Formula & Space group & Method & Remark & Energy relative to the composition-weighted average of InP and GaP in their Fm-3m forms [meV/atom] \\
\hline
cubic InGa$_3$P$_4$ & Pm-3m, No. 221 & PBEsol & doubtful: the cell and its end members may not have kept one structure & 41.66 \\